Relaxed structures from a DFT study of an N vacancy near the interface of amorphous Al2O3 on amorphous Si3N4

They can include metastable forms and reference structures, such as a clean host or a free molecule. Learned potentials proposed many of the starting structures, and made any amorphous part.

A periodic cell (Al52N71O78Si54, charge +1), relaxed in r2SCAN:
255
Lattice="11 0 0 0 11 0 0 0 22.616" pbc="T T T"
Si 0.971 6.186 0.148
Si 5.842 1.15 0.21
N 6.602 2.698 0.197
N 4.509 4.864 0.243
O 0.206 4.753 0.338
N 10.757 1.917 0.418
N 0.14 10.211 0.453
O 0.127 7.491 0.573
Si 5.993 4.202 0.747
Si 10.18 8.847 0.747
Al 2.012 9.873 0.747
N 2.296 3.246 0.807
Al 8.831 2.365 0.956
O 8.619 0.562 1.077
Si 3.188 1.745 1.07
N 1.991 0.603 1.312
Si 3.175 4.627 1.278
N 6.92 9.152 1.343
Si 3.295 7.258 1.365
Si 0.322 0.641 1.521
N 8.76 6.043 1.677
N 6.078 0.599 1.797
N 2.437 8.584 2.006
Si 7.503 10.717 1.962
N 6.418 4.653 2.329
N 4.69 6.981 2.324
N 9.552 8.941 2.294
N 4.047 1.904 2.544
Si 5.837 8.376 2.458
Si 8.603 7.503 2.622
N 8.837 3.145 2.666
Si 8.145 4.722 2.667
Si 4.886 0.409 3.026
N 3.644 4.532 2.96
N 4.778 9.594 3.035
N 10.924 0.312 3.147
Si 5.115 5.475 3.171
N 7.027 7.513 3.319
Si 3.155 9.271 3.444
Si 9.703 10.112 3.597
N 8.093 10.767 3.614
Si 3.352 2.948 3.716
N 2.825 10.944 3.873
N 1.669 2.525 3.955
Si 1.32 0.851 4.067
N 0.356 4.981 4.126
N 9.294 7.179 4.122
Si 8.853 3.085 4.428
N 8.416 4.924 4.449
N 5.601 0.696 4.534
Si 10.107 5.823 4.715
Si 7.271 6.478 4.689
N 5.708 5.666 4.773
Si 7.212 0.425 4.955
Si 0.7 3.603 4.966
N 2.746 8.791 5.099
N 10.048 9.484 5.161
N 7.676 2.173 5.276
N 4.023 2.801 5.329
N 10.237 2.801 5.478
Si 2.723 10.494 5.582
N 1.171 0.248 5.688
Si 9.278 7.998 5.671
Si 4.896 1.394 5.886
N 7.577 7.475 6.03
N 10.236 6.693 6.224
N 7.198 10.31 6.329
Si 5.21 5.544 6.406
Si 10.883 10.417 6.353
N 1.495 3.737 6.5
Si 2.944 7.83 6.474
N 3.815 0.286 6.604
Si 3.168 3.454 6.684
N 4.63 7.256 6.708
Si 7.181 2.909 6.793
N 9.736 0.509 7.024
N 3.789 4.97 7.036
Si 7.14 8.68 7.1
N 6.046 1.649 7.173
Si 10.04 2.171 7.159
N 6.283 4.386 7.244
N 1.837 6.732 7.23
Si 8.364 10.696 7.525
Si 0.16 6.502 7.58
N 8.791 8.986 7.634
N 0.44 9.426 7.625
N 8.626 2.888 7.806
N 3.179 8.987 7.824
N 3.492 2.529 8.111
Si 0.874 3.923 8.132
Si 3.525 0.835 8.208
Si 2.932 5.837 8.241
Si 4.546 8.004 8.237
N 0.256 2.375 8.46
N 10.688 5.066 8.473
N 6.165 8.447 8.576
Si 10.154 8.857 8.62
Si 1.822 9.651 8.631
N 2.047 0.319 8.814
Si 6.264 1.121 8.816
N 7.613 0.042 9.032
Si 6.04 4.074 9.026
N 10.667 7.364 8.977
N 2.149 4.594 9.064
N 4.767 0.484 9.367
N 3.813 6.888 9.387
Si 8.298 3.261 9.468
N 6.71 2.559 9.564
Si 3.263 3.426 9.589
N 7.506 4.831 9.572
Si 1.181 1.532 9.674
N 4.668 4.309 9.998
Si 10.584 6.028 9.957
N 9.904 9.788 9.973
Si 6.179 8.451 10.311
N 1.6 9.148 10.265
Si 8.377 10.341 10.434
N 2.336 2.445 10.625
Al 3.058 8.117 10.705
N 9.358 3.092 10.811
Si 7.66 5.754 10.899
O 9.22 6.179 10.941
O 6.288 6.758 10.85
N 4.688 9.113 10.867
Si 4.579 10.861 10.942
N 0.268 0.835 10.969
Al 4.565 5.802 11.047
Si 0.294 10.045 10.955
O 0.729 5.921 11.065
N 7.468 9.063 11.209
Si 9.84 1.615 11.556
N 8.644 0.458 11.66
O 3.253 0.107 11.947
O 3.431 6.904 11.954
N 5.674 0.45 12.119
Al 2.64 1.765 12.31
Al 9.227 4.034 12.41
O 7.654 4.987 12.438
O 10.986 9.589 12.431
O 4.963 5.159 12.798
Al 0.939 5.811 12.767
Al 7.349 0.316 12.885
Al 7.288 8.473 12.987
O 3.977 2.772 13.079
O 9.824 2.346 13.182
O 10.553 4.737 13.27
Al 5.349 1.775 13.424
O 1.976 4.446 13.352
Al 4.706 10.261 13.383
Al 4.284 7.28 13.484
O 6.145 7.251 13.486
O 1.422 1.712 13.71
O 1.148 7.201 13.713
Al 9.929 9.726 13.72
Al 6.48 5.496 13.81
O 8.869 8.272 13.809
O 7.084 1.794 13.921
Al 0.606 3.37 13.909
Al 3.67 4.405 13.926
O 3.909 8.882 13.945
O 6.604 9.863 13.901
O 8.738 10.915 14.246
O 4.49 0.607 14.491
Al 8.799 1.721 14.828
O 3.806 6.165 14.772
O 0.265 9.864 14.905
Al 0.99 0.54 15.042
Al 0.88 8.203 15.022
O 7.859 5.972 15.081
O 5.953 4.282 15.157
Al 8.815 7.421 15.4
O 8.748 3.43 15.493
Al 7.457 10.262 15.558
O 10.497 1.264 15.712
O 0.545 3.585 15.693
O 3.382 3.673 15.657
O 10.527 7.388 15.963
O 2.329 0.141 16.106
Al 4.25 0.266 16.202
Al 7.466 4.572 16.174
Al 3.107 6.767 16.234
O 2.191 8.277 16.204
O 8.102 8.77 16.341
O 8.161 0.865 16.426
Al 4.945 3.461 16.495
O 6.025 10.679 16.479
O 1.768 5.684 16.63
Al 10.061 3.577 16.655
Al 1.972 3.926 16.686
O 4.882 1.763 16.909
Al 0.173 6.293 17.19
Al 6.625 1.31 17.301
Al 2.317 9.725 17.253
Al 9.896 0.804 17.352
O 6.833 3.189 17.359
O 9.787 5.189 17.376
O 6.821 5.676 17.567
O 4.177 6.824 17.629
O 3.964 10.111 17.593
O 9.589 2.485 17.969
O 4.563 4.169 18.087
O 9.527 10.196 18.098
Al 5.865 6.974 18.216
Al 8.199 8.947 18.227
O 1.497 3.42 18.323
O 6.372 8.611 18.328
O 0.469 0.799 18.361
O 1.312 9.268 18.583
Al 5.419 10.113 18.605
Al 6.33 4.321 18.734
O 0.781 6.431 18.832
O 8.972 7.451 18.841
O 6.728 0.383 18.852
Al 3.671 6.211 19.257
Al 10.966 10.286 19.292
Al 1.479 1.894 19.408
Al 9.214 5.756 19.358
Al 9.223 3.142 19.532
Al 4.031 3.359 19.635
O 7.928 4.464 19.61
O 3.268 1.783 19.68
O 10.362 4.45 19.791
O 5.375 6.168 19.834
Al 1.283 7.838 19.822
Al 1.121 4.773 19.898
O 3.086 7.725 19.938
O 2.962 4.786 19.965
O 4.524 10.165 20.147
O 5.711 3.425 20.185
O 7.969 9.417 20.188
Al 7.899 0.293 20.314
O 8.138 2.084 20.391
O 10.882 8.772 20.425
O 9.788 0.236 20.474
Al 9.235 8.159 20.622
O 1.407 0.515 20.7
O 1.066 3.142 20.94
Al 3.34 0.348 20.951
O 9.123 6.426 21.087
Al 4.084 8.697 21.142
Al 7.236 3.417 21.215
O 1.216 6.282 21.175
O 5.844 8.093 21.53
Al 10.943 0.496 21.711
O 6.744 0.08 21.786
Al 5.317 6.326 21.797
O 2.894 9.763 21.891
Al 7.088 9.241 22.118
O 6.828 5.276 22.2
O 8.815 3.758 22.302
O 8.92 8.7 22.323
N 4.192 1.224 22.39
O 3.772 7.358 22.413
Al 8.692 5.51 22.534
Si 0.809 3.244 22.585

A periodic cell (Al52N71O78Si54, charge +1), relaxed in r2SCAN:
255
Lattice="11 0 0 0 11 0 0 0 22.616" pbc="T T T"
Al 8.617 5.398 0.009
Si 5.791 1.121 0.231
N 6.547 2.672 0.206
O 0.086 4.784 0.207
N 4.526 4.883 0.202
N 10.734 1.971 0.418
O 0.086 7.637 0.494
N 0.076 10.287 0.462
N 2.28 3.29 0.741
Si 10.104 8.942 0.74
Si 5.948 4.164 0.768
Al 1.944 9.889 0.798
Al 8.827 2.354 0.991
O 8.575 0.576 1.092
Si 3.149 1.78 1.061
O 2.334 6.096 1.094
Si 3.14 4.694 1.239
Si 3.354 7.423 1.195
N 1.956 0.642 1.318
N 6.893 9.158 1.391
Si 0.297 0.7 1.529
N 8.755 6.023 1.7
N 6.028 0.579 1.813
N 2.442 8.661 2.037
Si 7.469 10.725 1.994
N 6.402 4.664 2.321
N 4.714 7.023 2.266
N 9.491 8.996 2.285
N 4.03 1.92 2.526
Si 5.845 8.354 2.511
Si 8.644 7.495 2.644
N 8.817 3.163 2.689
Si 8.111 4.732 2.703
N 3.652 4.535 2.924
Si 4.832 0.401 3.06
Si 5.069 5.518 3.13
N 4.814 9.576 3.136
N 10.915 0.346 3.155
N 7.077 7.489 3.35
Si 3.167 9.265 3.455
Si 9.688 10.151 3.602
N 8.081 10.806 3.632
Si 3.363 2.983 3.697
N 2.869 10.966 3.88
N 1.682 2.531 3.961
Si 1.341 0.859 4.057
N 0.356 4.941 4.122
N 9.484 7.218 4.056
N 5.596 0.744 4.539
Si 8.857 3.105 4.45
N 8.396 4.975 4.464
Si 10.149 5.832 4.703
Si 7.204 6.452 4.72
N 5.655 5.673 4.763
Si 7.199 0.454 4.969
Si 0.704 3.585 4.977
N 2.729 8.809 5.118
N 10.035 9.516 5.165
N 7.673 2.202 5.289
N 4.018 2.828 5.331
N 10.235 2.8 5.493
Si 9.328 7.984 5.596
Si 2.735 10.507 5.586
N 1.177 0.251 5.677
Si 4.889 1.425 5.892
N 7.623 7.487 6.001
N 10.244 6.689 6.227
N 7.199 10.331 6.34
Si 5.177 5.547 6.403
Si 10.887 10.43 6.356
N 1.487 3.737 6.517
Si 2.932 7.844 6.483
N 3.82 0.303 6.612
Si 3.16 3.46 6.689
N 4.619 7.258 6.703
Si 7.179 2.931 6.799
N 9.745 0.518 7.045
N 3.772 4.974 7.055
Si 7.176 8.688 7.084
N 6.044 1.673 7.183
Si 10.04 2.179 7.173
N 6.279 4.411 7.24
N 1.83 6.748 7.258
Si 8.363 10.714 7.541
Si 0.149 6.512 7.592
N 0.446 9.429 7.625
N 8.778 9.017 7.677
N 8.626 2.904 7.811
N 3.189 8.997 7.834
N 3.49 2.538 8.118
Si 0.876 3.928 8.148
Si 3.527 0.845 8.213
Si 4.555 8.01 8.228
Si 2.925 5.847 8.258
N 0.254 2.382 8.482
N 10.695 5.074 8.491
N 6.176 8.447 8.557
Si 10.154 8.876 8.623
Si 1.828 9.658 8.63
N 2.05 0.326 8.82
Si 6.267 1.144 8.822
Si 6.045 4.096 9.022
N 10.635 7.372 8.988
N 7.623 0.08 9.054
N 2.148 4.601 9.085
N 4.773 0.497 9.371
N 3.826 6.897 9.39
Si 8.301 3.269 9.47
N 6.708 2.582 9.571
Si 3.271 3.433 9.595
N 7.519 4.847 9.564
Si 1.189 1.538 9.685
N 4.674 4.323 9.996
Si 10.602 6.037 9.968
N 9.93 9.819 9.975
Si 6.2 8.459 10.289
N 1.615 9.152 10.265
Si 8.398 10.357 10.436
N 2.352 2.446 10.634
Al 3.077 8.129 10.698
N 9.361 3.084 10.814
O 6.304 6.768 10.847
Si 7.665 5.755 10.899
N 4.714 9.12 10.868
Si 4.601 10.865 10.938
N 0.293 0.842 10.998
Al 4.573 5.818 11.036
O 9.249 6.113 10.983
Si 0.315 10.049 10.961
O 0.758 5.962 11.068
N 7.494 9.062 11.188
Si 9.859 1.621 11.575
N 8.68 0.441 11.699
O 3.279 0.095 11.962
O 3.45 6.921 11.956
N 5.693 0.461 12.117
Al 2.656 1.757 12.313
Al 9.259 4.087 12.371
O 7.652 4.984 12.437
O 0.015 9.557 12.43
O 4.976 5.163 12.783
Al 0.98 5.829 12.766
Al 7.357 0.317 12.893
Al 7.302 8.479 12.96
O 3.998 2.774 13.06
O 9.863 2.368 13.189
O 1.999 4.449 13.343
O 10.579 4.764 13.261
Al 5.364 1.778 13.425
Al 4.698 10.274 13.371
Al 4.309 7.293 13.48
O 6.168 7.256 13.477
O 1.446 1.712 13.724
O 1.221 7.209 13.723
Al 9.944 9.749 13.7
Al 6.486 5.499 13.796
O 8.88 8.292 13.798
O 7.098 1.787 13.94
Al 0.613 3.37 13.876
Al 3.696 4.4 13.907
O 6.632 9.861 13.883
O 3.93 8.889 13.969
O 8.762 10.92 14.282
O 4.484 0.618 14.485
Al 8.803 1.712 14.842
O 3.873 6.17 14.774
O 0.283 9.899 14.894
Al 0.923 8.249 14.994
Al 1.01 0.565 15.072
O 5.97 4.269 15.141
O 7.876 5.961 15.068
Al 8.827 7.42 15.368
O 8.768 3.408 15.505
O 3.422 3.638 15.625
Al 7.486 10.233 15.554
O 0.57 3.584 15.66
O 10.511 1.3 15.758
O 10.549 7.407 15.909
O 2.353 0.133 16.128
Al 7.479 4.539 16.135
Al 4.285 0.247 16.201
Al 3.149 6.781 16.218
O 2.198 8.278 16.227
O 8.113 8.731 16.368
O 6.047 10.694 16.402
O 8.188 0.848 16.474
Al 4.97 3.429 16.485
O 1.828 5.652 16.508
Al 10.108 3.49 16.638
Al 2.011 3.905 16.635
O 4.877 1.743 16.936
Al 0.269 6.283 17.049
Al 6.614 1.26 17.306
O 6.831 3.171 17.338
O 9.826 5.197 17.258
Al 2.353 9.73 17.28
Al 9.884 0.786 17.386
O 6.902 5.666 17.574
O 4.184 6.82 17.648
O 4.008 10.108 17.622
O 9.606 2.496 18.02
O 4.575 4.161 18.069
O 9.557 10.147 18.104
Al 5.883 6.949 18.204
O 1.481 3.432 18.275
O 6.355 8.592 18.332
Al 8.184 8.937 18.27
O 0.466 0.79 18.358
O 1.382 9.293 18.637
Al 6.332 4.291 18.726
O 0.871 6.464 18.67
Al 5.377 10.054 18.743
O 6.682 0.338 18.868
Al 9.157 5.631 18.926
O 8.867 7.352 18.997
Al 3.692 6.197 19.282
Al 10.988 10.287 19.32
Al 1.459 1.896 19.403
Al 9.254 3.131 19.613
Al 4.024 3.332 19.617
O 7.939 4.46 19.591
O 3.243 1.766 19.674
O 10.333 4.541 19.695
Al 1.117 4.78 19.782
O 5.42 6.119 19.81
Al 1.295 7.818 19.785
O 2.954 4.763 19.938
O 3.101 7.653 20.061
O 7.971 9.397 20.134
O 5.705 3.393 20.165
Al 7.878 0.262 20.328
O 4.485 10.079 20.263
O 8.102 2.06 20.371
O 10.858 8.737 20.379
O 9.767 0.236 20.476
O 1.361 0.527 20.692
Al 9.229 8.145 20.656
O 0.973 3.154 20.87
Al 3.284 0.306 20.978
O 1.111 6.304 21.003
Al 7.191 3.356 21.227
Al 3.989 8.617 21.355
O 9.535 6.427 21.489
O 5.786 8.019 21.617
Al 10.911 0.548 21.721
O 6.713 0.045 21.795
Al 5.388 6.242 21.757
O 2.743 9.749 21.888
O 6.866 5.234 22.147
Si 0.104 6.295 22.232
Al 7.011 9.229 22.198
O 8.775 3.68 22.27
O 8.839 8.768 22.3
N 4.149 1.201 22.389
Si 0.781 3.306 22.547

A periodic cell (Al52N71O78Si54, net moment 1 μB), relaxed in r2SCAN:
255
Lattice="11 0 0 0 11 0 0 0 22.616" pbc="T T T"
Si 0.817 3.41 0.024
Al 8.533 5.477 0.016
Si 5.806 1.188 0.213
N 6.617 2.715 0.185
N 4.493 4.843 0.276
O 0.145 4.904 0.319
N 10.749 2.038 0.431
N 0.096 10.338 0.425
O 0.09 7.68 0.483
Si 10.112 9.001 0.712
Si 5.963 4.198 0.756
Al 1.97 9.897 0.787
N 2.254 3.364 0.932
Al 8.803 2.404 0.972
O 8.589 0.607 1.087
Si 3.156 1.845 1.096
N 1.984 0.661 1.331
Si 3.133 4.801 1.373
Si 3.243 7.157 1.427
N 6.908 9.172 1.397
Si 0.316 0.738 1.502
N 8.756 6.062 1.714
N 6.042 0.612 1.794
N 2.434 8.586 2.024
Si 7.481 10.753 1.978
N 6.424 4.66 2.341
N 9.515 9.027 2.272
N 4.727 7.015 2.365
Si 5.852 8.372 2.519
N 4.047 1.934 2.563
Si 8.651 7.536 2.64
N 8.835 3.182 2.699
Si 8.132 4.753 2.703
Si 4.856 0.422 3.042
N 10.924 0.371 3.137
N 3.679 4.555 3.053
N 4.8 9.6 3.095
Si 5.12 5.492 3.191
N 7.092 7.532 3.372
Si 3.165 9.259 3.437
Si 9.703 10.181 3.585
N 8.092 10.828 3.623
Si 3.381 2.985 3.738
N 2.848 10.951 3.867
Si 1.342 0.867 4.046
N 1.7 2.535 3.994
N 0.386 4.962 4.133
N 9.495 7.241 4.053
N 5.605 0.731 4.543
Si 8.867 3.123 4.453
N 8.432 4.997 4.47
Si 10.167 5.853 4.694
Si 7.245 6.473 4.728
N 5.718 5.67 4.805
Si 7.213 0.461 4.964
Si 0.721 3.599 4.987
N 2.748 8.804 5.113
N 10.043 9.543 5.157
N 7.681 2.214 5.295
N 4.039 2.817 5.364
N 10.243 2.826 5.506
Si 9.35 8.008 5.593
Si 2.734 10.508 5.573
N 1.183 0.263 5.675
Si 4.901 1.41 5.9
N 7.653 7.496 6.016
N 10.274 6.716 6.217
N 7.216 10.336 6.337
Si 5.208 5.548 6.428
Si 10.895 10.447 6.354
N 1.504 3.75 6.529
Si 2.954 7.846 6.483
N 3.821 0.295 6.613
Si 3.176 3.462 6.705
N 4.639 7.262 6.713
Si 7.185 2.928 6.811
N 9.755 0.532 7.051
N 3.795 4.976 7.067
Si 7.193 8.696 7.09
N 6.053 1.665 7.191
Si 10.046 2.193 7.179
N 6.29 4.403 7.268
N 1.852 6.748 7.251
Si 8.374 10.723 7.541
Si 0.172 6.522 7.584
N 0.456 9.445 7.623
N 8.794 9.028 7.679
N 8.629 2.901 7.828
N 3.198 8.997 7.84
N 3.497 2.538 8.134
Si 3.531 0.844 8.214
Si 0.882 3.942 8.153
Si 4.566 8.014 8.237
Si 2.939 5.85 8.26
N 0.26 2.396 8.487
N 10.694 5.087 8.481
N 6.189 8.45 8.564
Si 10.17 8.882 8.621
Si 1.836 9.663 8.633
N 2.054 0.332 8.824
Si 6.271 1.135 8.83
Si 6.047 4.085 9.043
N 10.681 7.387 8.979
N 7.626 0.071 9.051
N 2.155 4.611 9.091
N 4.775 0.489 9.371
N 3.835 6.898 9.395
Si 8.3 3.265 9.488
N 6.71 2.57 9.587
Si 3.27 3.437 9.606
N 7.517 4.836 9.587
Si 1.192 1.544 9.687
N 4.675 4.318 10.012
Si 10.588 6.054 9.961
N 9.93 9.807 9.982
Si 6.201 8.459 10.297
N 1.619 9.158 10.27
Si 8.398 10.351 10.435
N 2.345 2.454 10.641
Al 3.078 8.128 10.703
N 9.361 3.092 10.829
Si 7.674 5.766 10.907
O 9.223 6.217 10.94
O 6.303 6.768 10.854
N 4.711 9.117 10.865
Si 4.593 10.863 10.942
N 0.288 0.843 10.987
Al 4.577 5.816 11.047
Si 0.315 10.053 10.963
O 0.729 5.937 11.072
N 7.489 9.067 11.2
Si 9.855 1.615 11.568
N 8.664 0.453 11.676
O 3.266 0.104 11.945
O 3.444 6.914 11.955
N 5.688 0.452 12.117
Al 2.653 1.76 12.318
Al 9.23 4.022 12.432
O 7.669 4.992 12.442
O 0.008 9.585 12.437
O 4.973 5.16 12.79
Al 0.951 5.811 12.77
Al 7.357 0.306 12.887
Al 7.297 8.468 12.969
O 3.992 2.772 13.072
O 9.841 2.342 13.191
O 10.562 4.739 13.271
Al 5.359 1.772 13.427
O 1.987 4.446 13.352
Al 4.72 10.257 13.38
O 6.159 7.248 13.482
Al 4.299 7.281 13.484
O 1.432 1.707 13.714
O 1.17 7.207 13.705
Al 9.937 9.718 13.715
Al 6.482 5.491 13.809
O 8.874 8.263 13.798
O 7.096 1.785 13.92
Al 0.614 3.364 13.904
Al 3.686 4.4 13.927
O 3.919 8.881 13.944
O 6.613 9.85 13.887
O 8.742 10.894 14.252
O 4.489 0.605 14.479
Al 8.797 1.695 14.837
O 3.841 6.163 14.77
O 0.266 9.864 14.906
Al 0.898 8.21 15.013
Al 0.99 0.542 15.053
O 5.951 4.263 15.141
O 7.86 5.945 15.072
Al 8.81 7.399 15.379
O 8.753 3.403 15.485
O 3.395 3.644 15.641
Al 7.465 10.224 15.564
O 10.487 1.26 15.713
O 0.544 3.559 15.682
O 10.526 7.375 15.924
O 2.341 0.128 16.088
Al 4.261 0.241 16.194
Al 7.462 4.53 16.156
Al 3.126 6.766 16.228
O 2.195 8.273 16.209
O 8.16 0.831 16.43
O 8.091 8.714 16.353
O 6.024 10.665 16.43
Al 4.951 3.432 16.496
O 1.784 5.652 16.5
Al 10.069 3.491 16.659
Al 1.983 3.905 16.665
O 4.879 1.737 16.902
Al 0.221 6.254 17.089
Al 6.615 1.275 17.298
O 6.83 3.162 17.333
O 9.779 5.175 17.291
Al 2.31 9.737 17.262
Al 9.878 0.767 17.357
O 6.871 5.649 17.583
O 4.182 6.804 17.628
O 3.966 10.102 17.595
O 9.565 2.458 17.985
O 4.58 4.144 18.076
O 9.51 10.134 18.074
Al 5.869 6.93 18.248
O 0.468 0.729 18.304
O 1.441 3.445 18.293
O 6.329 8.586 18.309
Al 8.157 8.905 18.267
O 1.301 9.268 18.576
Al 6.336 4.257 18.746
O 0.86 6.447 18.685
Al 5.378 10.082 18.667
O 6.687 0.357 18.848
Al 9.099 5.549 18.999
O 8.842 7.315 18.997
Al 3.658 6.273 19.279
Al 10.935 10.26 19.291
Al 1.364 1.91 19.421
Al 3.997 3.372 19.64
O 3.188 1.818 19.67
Al 9.639 2.844 19.741
O 7.843 4.526 19.7
O 10.33 4.521 19.74
Al 1.12 4.806 19.841
Al 1.26 7.83 19.752
O 2.951 4.83 19.903
O 5.344 6.196 19.86
O 3.059 7.773 19.947
O 7.938 9.393 20.109
O 5.683 3.373 20.181
O 4.476 10.181 20.185
Al 7.865 0.273 20.31
O 8.155 2.061 20.372
O 10.83 8.722 20.362
O 9.738 0.14 20.48
Al 9.191 8.16 20.636
O 1.371 0.546 20.702
Al 3.289 0.396 20.975
O 1.162 3.345 21.025
O 1.108 6.355 21.028
Al 7.263 3.399 21.151
Al 4.02 8.713 21.207
O 9.498 6.458 21.492
O 5.8 8.119 21.57
Al 10.887 0.658 21.666
O 6.704 0.08 21.788
Al 5.231 6.341 21.869
O 2.86 9.817 21.933
O 6.79 5.351 22.223
Si 0.044 6.343 22.209
Al 7.002 9.269 22.191
O 8.786 3.777 22.304
O 8.837 8.807 22.288
N 4.155 1.309 22.396
O 3.72 7.356 22.444
